crystal, symmetry, case, method, remark, result
MoSi4Ti2W, "Pm, monoclinic", biaxially strained by +1% in the (001) plane, PET-MAD-S 1.6 (machine-learned potential), doubtful: it relaxed to a cell whose proportions differ from the given one's by over 8%, ΔE vs. the undeformed cell 2.909 meV atom⁻¹; direction-averaged in-plane stress σ_ip (positive for tension) 3.198 GPa
NaLiCl2, R-3m, -, PBE+D3(BJ), -, calculated energy band gap 5.63 eV